Computed values

When an O atom (bonded to 1 Ga and 2 Zn; 2.39 Å from the defect) at interstitial H (charge +1; as a hydroxyl; nearest metals In at 2.6 Å, Zn at 2.7 Å, Zn at 2.7 Å, Zn at 2.7 Å and Ga at 3.3 Å) in amorphous InGaZnO4 of low density (5.24 g/cm³) is calculated with r²SCAN (remark: such values missed their lab check; a learned potential made the glass), the nuclear quadrupole coupling constant C_Q of ¹⁷O is 5.23 MHz and the EFG tensor asymmetry is 0.09.
When an O atom (bonded to 4 Zn; 3.04 Å from the defect) at interstitial H (charge +1; as a hydroxyl; nearest metals Zn at 2.4 Å, Zn at 2.6 Å, Zn at 2.6 Å, Zn at 2.6 Å and Zn at 2.7 Å) in amorphous ternary oxide containing gallium and zinc in a mole ratio of 1 to 5 is calculated with LAK on r2SCAN geometries (remark: such values missed their lab check; a learned potential made the glass; the sign means little, as η is near 1), the nuclear quadrupole coupling constant C_Q of ¹⁷O is -2.10 MHz.
When an O atom (bonded to 3 In and 1 Zn; 2.58 Å from the defect) at an O vacancy holding two H (charge +2; as one H on metal and a hydroxyl; the missing O was bonded to 1 In, 1 Ga and 1 Zn; nearest metals Zn at 1.7 Å, Ga at 2.0 Å, In at 2.8 Å, Zn at 3.3 Å and Zn at 3.3 Å) in non-crystalline In–Ga–Zn oxide with [In]:[Ga]:[Zn] = 5:1:6 is calculated with LAK on r2SCAN geometries (remark: such values missed their lab check; a learned potential made the glass; the sign means little, as η is near 1), the nuclear quadrupole coupling constant C_Q of ¹⁷O is 1.09 MHz.
When an O atom (bonded to 3 In and 1 Zn; 3.58 Å from the defect) at interstitial H (charge -1; as a hydroxyl; nearest metals In at 2.6 Å, In at 2.8 Å, Zn at 2.8 Å, In at 2.9 Å and Zn at 3.0 Å) in non-crystalline In–Ga–Zn oxide with [In]:[Ga]:[Zn] = 4:2:3 is calculated with HSE06 on r2SCAN geometries (remark: such values missed their lab check; a learned potential made the glass; it may ionize in a larger cell; metals trap two of the electrons, and in HSE06 such forms are almost never as stable as charge +1), the nuclear quadrupole coupling constant C_Q of ¹⁷O is 0.98 MHz.
When an O atom (bonded to 3 In; 3.33 Å from the defect) at an O vacancy holding one H (charge +1; as H on metal; the missing O was bonded to 4 In; nearest metals In at 2.0 Å, In at 2.5 Å, In at 2.6 Å, In at 3.0 Å and In at 3.7 Å) in In2O3 (amorphous) is calculated with r²SCAN (remark: such values missed their lab check; a learned potential made the glass), the nuclear quadrupole coupling constant C_Q of ¹⁷O is 5.92 MHz and the EFG tensor asymmetry is 0.26.
When an O atom (neighbours Ga at 1.83 Å (which has 4 O), Ga at 1.90 Å (4 O), Zn at 2.08 Å (4 O); 2.48 Å from the defect) at an O vacancy (charge +2; the missing O was bonded to 1 In, 2 Ga and 1 Zn; nearest metals Ga at 2.4 Å, Zn at 2.5 Å, In at 2.5 Å, Ga at 2.8 Å and Ga at 3.6 Å) in non-crystalline In–Ga–Zn oxide with [In]:[Ga]:[Zn] = 1:2:1 is calculated with LAK on r2SCAN geometries (remark: such values missed their lab check; a learned potential made the glass), the nuclear quadrupole coupling constant C_Q of ¹⁷O is 5.66 MHz and the EFG tensor asymmetry is 0.20.
We ran LAK on r2SCAN geometries on an O atom (bonded to 4 Ga; 2.96 Å from the defect) at interstitial H (charge -1; as a hydroxyl; nearest metals Ga at 2.4 Å, Ga at 2.4 Å, Ga at 2.5 Å, Ga at 2.8 Å and Ga at 3.2 Å) in Ga2O3 (amorphous) (remark: such values missed their lab check; a learned potential made the glass; metals trap two of the electrons, and in HSE06 such forms are almost never as stable as charge +1; includes a lasting rearrangement of the glass) and found that its nuclear quadrupole coupling constant C_Q of ¹⁷O is -2.23 MHz.
When an O atom (bonded to 1 In and 3 Zn; 2.94 Å from the defect) at an O vacancy (charge 0; the missing O was bonded to 1 In and 3 Zn; nearest metals Zn at 1.8 Å, Zn at 1.8 Å, Zn at 1.8 Å, In at 2.2 Å and Zn at 3.1 Å) in amorphous ternary oxide containing indium and zinc in a mole ratio of 1 to 3 is calculated with LAK on r2SCAN geometries (remark: such values missed their lab check; a learned potential made the glass; includes a lasting rearrangement of the glass), the nuclear quadrupole coupling constant C_Q of ¹⁷O is -1.65 MHz.